Calculated properties

BaNi₂O₆Ti in No. 140 by r²SCAN+U → formation energy -1.91 eV per atom
C₂₀F₁₈In₉ in No. 1 by r²SCAN+rVV10 → net magnetic moment 0.00 μB per atom
IrN₂O₇ in No. 1 by r²SCAN+rVV10 (remark: the magnetic order is undecided) → net magnetic moment 0.01 μB per atom
O₂Ti in No. 152 by r2SCAN → formation energy -3.19 eV per atom [experiment: O2Ti (phase not stated): formation enthalpy -940 kJ/mol, or -3.25 eV/atom (298 K)]
GaLi₂Mn₂Te₅ in No. 9 by r2SCAN → net magnetic moment 0.90 μB per atom
ZnMnSe2 in Pmn21 by r²SCAN+rVV10 → largest atomic moment 4.23 μB, magnetisation 0.00 T, lead of parallel spins over the best other order -88 meV per magnetic atom
GeH₃K in No. 62, (210) surface plane by r2SCAN → surface energy 0.16 J/m²
O₅SnV₂ in No. 63 by r²SCAN+U → net magnetic moment 0.00 μB per atom
Ba₂S₅ZnZr in No. 2 by r2SCAN → volume 25.4 Å³ per atom
Mn₁₆Nb₇Sn₈Ta in No. 107, (110) surface plane by r2SCAN → surface energy 1.45 J/m²
AlC₁₄Cr₃Mg₁₄O₄₈ in No. 146 by r2SCAN → energy above competing phases 42 meV/atom
AgAsSe₃ in No. 4 by r²SCAN+rVV10 → formation energy -0.07 eV per atom